hexagonal TiSrTe3 (No. 194) by GGA-PBE => formation energy -0.93 eV atom⁻¹
rhombohedral SnZrMn2O6 (No. 146), point defect Bi_Sn, substituted fraction x = 1/4 by PBE+U => M_tot per cell 1 μ_B, largest local magnetic moment (spin contribution) 4.620 μ_B
Ge2SiC (R3m), (11-20) surface, 8.8 Å film by GGA-PBE (remark: doubtful: it includes the strain energy of another functional's geometry) => specific surface energy 0.78 J/m2
tetragonal Ni2Pt3Co(110) (No. 123), slab thickness = 3.8 Å by GGA-PBEsol => electronic DOS in a window of about ±0.2 eV centered on the Fermi energy 1.472 states/eV per atom, degree of spin polarisation around E_F -61.02 %, largest local magnetic moment (spin contribution) 2.031 μ_B
orthorhombic SnGeO4 (No. 65), point defect Al_Ge, substituted fraction x = 1/4 by GGA-PBEsol => cell length a 6.471 Å, cell parameter along the b axis 6.551 Å, lattice parameter c 3.053 Å, average distance from the dopant site to its 6 nearest neighbors 1.938 Å, ΔV/V (per-atom volumes) 0.069 %
orthorhombic MnW(010) (No. 35), slab thickness = 8.5 Å by r²SCAN => electronic DOS in a window of about ±0.2 eV centered on the Fermi energy 0.842 states/eV per atom, degree of spin polarisation around E_F 7.08 %, largest local magnetic moment (spin contribution) 3.059 μ_B
Pt5S2Se8 (P1), neutral Pt-on-Se antisite (site 8 of 8), 30-atom cell, from the pure elements by PET-MAD-S 1.6 (machine-learned potential) (remark: doubtful: it includes the strain energy of another functional's geometry) => formation enthalpy 1.89 eV
cubic Ni(001) (No. 225), slab thickness = 7.0 Å by GGA-PBEsol (remark: doubtful: it includes the strain energy of another functional's geometry) => specific surface energy 2.64 J/m2; vs measured: Ni (fcc, Fm-3m): mean surface energy 2.27 J/m² (value for 0 K)
ZrTiP2Cl2 (Pm), sheet, 2 layers by MACE-MPA-0+D3(BJ) (machine-learned potential) => cleavage energy E_cl 0.33 J/m2
rhombohedral NiCoSi4(11-20) (No. 166), slab thickness = 5.7 Å by GGA-PBEsol => specific surface energy 1.85 J/m2
monoclinic Ni6Co3RuFe2 (No. 8) by GGA-PBEsol => formation energy 0.05 eV atom⁻¹
monoclinic PtHfSe3Te (No. 6) by GGA-PBEsol => electronic DOS in a window of about ±0.4 eV centered on the Fermi energy 0.203 states/eV per atom